Calculated properties

PuTb₂Ca₃N₆ (C2/m, No. 12) / DFT-r2SCAN / valence-band effective DOS at 300 K 2.7e+19 cm^-3 / energy separation to the next valence band of the same spin 0.77 eV / splitting between the highest spin-up and highest spin-down valence states 1.06 eV
ThAgKCl₆ (P3̄1c, No. 163) / r2SCAN+rVV10 / hull distance 63 meV atom⁻¹ / atomisation energy per atom 4.10 eV atom⁻¹ / crystallographic density Dx 3.51 g/cm^3 / energy of formation including the spin-orbit interaction -2.067 eV atom⁻¹
AgTe₅ (Cm, No. 8) / r2SCAN+rVV10 / average net Bader charge per Ag atom 0.15 e / average net Bader charge per Te atom -0.03 e
MoFe2Pt3 (P4/mmm) / DFT-r2SCAN / elastic constant C11 481 GPa / elastic constant C12 80.9 GPa / elastic constant C13 164 GPa / elastic constant C33 363 GPa / elastic constant C44 128 GPa / elastic constant C66 70.7 GPa
Ta₃InSe₆ (P6₃/mcm, No. 193) / r2SCAN+rVV10 / enthalpy of formation -0.86 eV atom⁻¹
ordered Hf₂.₅Zr₂.₅Sn₃ (Amm2, No. 38) / DFT-r2SCAN / density of states at the Fermi energy 0.48 per eV per atom
Y₄Si₃S₁₂ (P2₁/c, No. 14) / DFT-r2SCAN / hull distance 0.0 meV atom⁻¹ / atomisation energy per atom 5.10 eV atom⁻¹ / crystallographic density Dx 3.12 g/cm^3; vs observed: Y4Si3S12 (trigonal, R3c): density 3.5 g/cm³ (X-ray density)
Cu₂Ca₂Si₃ (Cmcm, No. 63) / DFT-r2SCAN / bulk elastic modulus 83 GPa